First-principles data

Calculations on Mn substituting for Ti (11-fold site) in Ti in P6/mmm (1 in 36) with r²SCAN yield an a-axis length of 4.544 angstrom, a c lattice constant of 2.834 angstrom, an average of the 11 shortest interatomic distances from the doping site of 2.799 angstrom and a volume change per atom of -0.694 %.
With GGA-PBEsol, we obtain for Al replacing Si in FeCoSi in Pnma (1 in 8) an a-axis length of 4.800 angstrom, a b-axis lattice constant of 3.752 angstrom, a c lattice constant of 7.070 angstrom, an average of the 10 shortest interatomic distances from the doping site of 2.458 angstrom and a volume change per atom of 1.574 %.
With r²SCAN, we obtain for Pd5AuAs in P4/mmm an a-axis length of 3.999 angstrom and a c lattice constant of 6.988 angstrom.
With r²SCAN, we obtain for Mn replacing Cr (next to 8 Cr) in V$_3$Cr$_4$ in R-3 (1 in 16) an a-axis length of 10.79 angstrom, a c lattice constant of 4.991 angstrom, an average of the 8 shortest interatomic distances from the doping site of 2.475 angstrom and a volume change per atom of -0.282 %.
Calculations on Ga replacing Co in natrochalcite-type NaH$_3$Co$_2$Mo$_2$O$_{10}$ (1 in 4) with r²SCAN yield an a-axis length of 9.424 angstrom, a b-axis lattice constant of 6.225 angstrom, a c lattice constant of 7.611 angstrom, an average of the 6 shortest interatomic distances from the doping site of 1.984 angstrom and a volume change per atom of -0.027 %.
Calculations on Zn substituting for Ti in Ti2AlC MAX phase in P63/mmc (1 in 16) with r²SCAN yield an a-axis length of 3.052 angstrom, a c lattice constant of 13.73 angstrom, an average of the 3 shortest interatomic distances from the doping site of 2.224 angstrom and a volume change per atom of -0.128 %.
Calculations on Mn$_3$PtN in P-4m2 with GGA-PBEsol yield an a-axis length of 3.848 angstrom and a c lattice constant of 3.808 angstrom.
Calculations on Sc$_2$Pd$_2$Sn in P4/mbm with r²SCAN yield an a-axis length of 7.570 angstrom, a c lattice constant of 3.319 angstrom, a density ρ of 7.360 g/cm3, a mean NN distance of 2.780 angstrom and an average bond length from Sn to its 14 closest atoms of 3.191 angstrom.